- Y$_2$Pd$_3$Al$_5$ (Cmc2$_1$): r²SCAN states at the Fermi level 0.39 per eV per atom